First-principles data

reaction Mo(CO)₆⁺(g) → Mo(CO)₅(g) + CO⁺(g)
functional: ωB97M-V//ωB97X-D3(BJ)
remark: not checked against measurements; far from the other functionals
dissociation energy at 0 K: 7.82 eV

GB diffusion of Ni in the Σ5 (210)[001] symmetric tilt GB of fcc Ag
functional: r2SCAN
remark: this method missed its lab check; may depend on the cell's width
energy of the Ni interstitial or interstitialcy above the most stable state of Ni there: 0.13 eV